Computed values

Q: What does DFT-PBE give for ZrSi2O6 (C222) (+1.5% shear strain between [001] and [100])?
A: The calculated band gap is 5.04 eV.

Q: What does MS2 give for Ti4TaC5 (I4/mmm) (on the lattice of Zr4TaC5)?
A: The calculated band gap is 0.00 eV.